Simulation summary

ZnPtBa (No. 62), (001) surface | r2SCAN | vacuum work function 2.02 eV
Cu16Zn8SnGe7S32 (P-42m), (212) surface | r2SCAN (remark: may be polar) | surface energy per unit area 0.60 J/m²
Bi2SiSe4 (No. 166) | rev-vdW-DF2 | magnetization M 0.00 μB per atom
V2CaBaO7 (No. 14), element: O | r2SCAN+U | surface V_O formation energy 4.71 eV
Ni4DyAs3 (No. 123) | r2SCAN | formation energy from the elements -0.59 eV per atom
In7TaSe20 (P1) | r2SCAN+rVV10 | volume 28.9 Å3/atom
MoMg3O6 (No. 148) | r2SCAN+U | formation energy from the elements -2.60 eV per atom
Zn7Ga16SnGe8N32 (I-42m) | r2SCANh | volume 11.5 Å3/atom